First-principles data

V2Pd8Al in C2/m, #12 by r2SCAN -> bulk modulus 175 GPa
Y2Ni2Ir2P3 in I-4m2, #119 by r2SCAN -> bulk modulus 172 GPa